[one-shot HSE06 on r2SCAN+rVV10 orbitals and geometries] a free-standing (101) film of 6 cation layers cut from polar orthorhombic (Pca21) ZrO2, polar axis c, with 1 × (F⁻ added on the positive face and O replaced by F on the negative face) per 37 Å² cell (remark: not checked against measurements; the k-mesh can miss a band edge): ionisation energy E_I on the P+ side = 7.46 eV, IE of the P⁻ face = 8.24 eV, depth of the conduction band minimum below the vacuum level of the positive polar face = 2.20 eV, electron affinity of the negative polar surface = 2.98 eV, calculated energy band gap (counting any surface states) = 5.26 eV
[one-shot HSE06 on r2SCAN+rVV10 orbitals and geometries] free-standing Hf0.5Zr0.5O2 slab (parent phase: monoclinic P21/c, orientation: (001), cation layers: 6), alternate-plane Hf/Zr ordering, 1×2 lateral supercell, bare surfaces (remark: this method missed its lab check; the k-mesh can miss a band edge): ionisation potential from the bulk valence band maximum averaged over the two faces = 8.71 eV
[one-shot HSE06 on r2SCAN+rVV10 orbitals and geometries] free-standing HfO2 slab (parent phase: monoclinic P21/c, orientation: (-101), cation layers: 8), 2x1 slab supercell without adsorbates (remark: not checked against measurements; the k-mesh can miss a band edge): energy from the valence band maximum to the vacuum level (average of both surfaces) = 7.65 eV, mean electron affinity of the two faces = 1.90 eV, calculated energy band gap (counting any surface states) = 5.74 eV